Compound; Symmetry; Case; Theory; Result
V3SnSe8; P-3m1, trigonal; -; BEEF-vdW; "density of states N(E) averaged over approximately EF ± 0.4 eV 0.741 states/eV per atom; spin polarisation near the Fermi level 76.78 %; largest on-site spin moment 1.289 Bohr magnetons"
IrCoAl2; P4/mmm; (110) surface, 8.3 Å film; DFT (PBEsol); total magnetic moment per atom 0.0 μB/atom
Pt4AgCu5; P4/mmm; (101) surface, 8.1 Å film; DFT-LDA; electron work function 5.0 eV
CaYRh4Sn2; P-6m2, hexagonal; -; PET-OMat-S (machine-learned potential); volume 20 Å³ per atom